compound & symmetry & case & theory & remark & result \\
\hline
CsScS2 & R3m & neutral S vacancy (site 2 of 2), 28-atom cell & PBE0 & doubtful: the moment doesn't fit the electron count, so bands are partly filled on this k-mesh & theoretical widest gap in the density of states around E$_{F}$ 2.231 eV; theoretical E$_{LUMO}$ − E$_{HOMO}$ 0.000 eV; M$_{tot}$ per cell 1.25 μ_B; largest on-site spin moment 0.100 μ_B \\
tetragonal scandium manganese ruthenium silicide (ScMnRuSi$_{2}$) & I$\bar{4}$m2 & - & PBEsol+DMFT & - & largest paramagnetic-state d-shell local moment at long times 2.591 μ_B; max. d-shell μ$_{inst}$ 2.966 μ_B \\